First-principles data

* pyrite-type palladium diselenide: r2SCAN meta-GGA electric field gradient (EFG) Vzz at selenium nuclei 31.7 ×10²¹ V/m², asymmetry parameter of the electric field gradient at Se 0.00